With PET-OMAD-S (machine-learned potential), we obtain for tetragonal perovskite barium titanate (-0.5% uniaxial strain along [001]) an E<sub>strain</sub> of 0.087 meV per atom and an applied uniaxial stress (σ > 0 for tension) of -0.467 GPa. Calculations on Al3V3N8 [Pm] with SevenNet-l3i5 (machine-learned potential) (remark: without LO-TO splitting) yield a highest optical phonon frequency at Γ of 856 cm⁻¹. With BLYP, we obtain for MgAl<sub>2</sub>CGe [P3m1] (at 6 GPa) a density of electronic states g(E) within roughly 0.2 eV on either side of the Fermi level of 0.146 states/eV per atom. With PBE+D3(BJ), we obtain for Ga<sub>3</sub>Te<sub>4</sub> [Fd-3m] (remark: doubtful: it includes the strain energy of another functional's geometry) an E<sub>form</sub> of -0.17 eV/atom.